r2SCAN with a full core hole predicts that an O atom (neighbours Ga at 1.89 Å (which has 4 O), Ga at 1.96 Å (4 O), Ga at 2.01 Å (4 O); 1.77 Å from the defect) at an O vacancy (charge +2; the missing O was bonded to 2 Ga and 1 Zn; nearest metals Ga at 1.8 Å, Ga at 2.0 Å, Zn at 2.3 Å, Zn at 3.0 Å and Zn at 3.7 Å) in low-density a-InGaZnO4 (ρ = 5.24 g/cm³) (convolved with a 1 eV broadening function, energies calibrated on the observed peak of ZnO) (remark: not checked against measurements; a learned potential made the glass; includes a lasting rearrangement of the glass) has a σ_peak (O K-edge absorption, 1st of 2 peaks) of 1.48 Mb and an O K-edge absorption cross section at the 2nd of 2 peaks of 0.77 Mb.

optB88-vdW//r2SCAN+rVV10 predicts that MoO2Cl2 adsorbed on a full inhibitor layer of aniline (bound by aniline + OH* → C6H6N* + H2O; 3.4 per nm²) on amorphous SiO2 with 4.1×10¹⁴ OH/cm² (1.45 nm² supercell) (remark: not checked against measurements; one patch of a glass that a learned potential made; the slab has a lower form) has a molecular adsorption energy, E(surface + molecule) − E(surface) − E(molecule) of -0.71 eV.